First-principles data

Formula; Case; Theory; Remark; Defect formation energy at the lowest-energy site, q = +1 [eV]
interstitial H in a-InGaZnO4 at a reduced density of 5.53 g/cm³; N = 168 atoms, sample 3, EF − E_CBM = 0, with respect to ½H2; DD-PBE0; "a learned potential made the glass; not checked against measurements"; -0.62